DFT results

hybrid DFT (HSE06) predicts that monoclinic C₄H₁₇B₁₁ (P2₁/m) has a theoretical band gap of 4.34 eV.
r2SCAN+rVV10 gives trigonal K₃As₂Br₆Cl₃ (P-3m1) a distance to the next valence band of 0.72 eV.
r2SCAN+U shifted to the HSE06 gap predicts that monoclinic Ni₃Ag₂F₈ (C2/m) has an onset of direct absorption at 1 per μm of 4.98 eV, a theoretical onset above band gap of 0.87 eV, an onset of direct absorption at 10 per μm of 5.82 eV, a direct absorption at 589 nm of 0.00 per μm and an efficiency of an ideal solar cell 0.5 μm thick by direct absorption of 0.0 %.
r2SCAN+rVV10 gives Cs2CePmSe4 (P2/m) a nearest neighbours (Pm–Se) of 2.96 Å, a nearest neighbours (Ce–Se) of 2.99 Å and a nearest neighbours (Cs–Se) of 3.58 Å.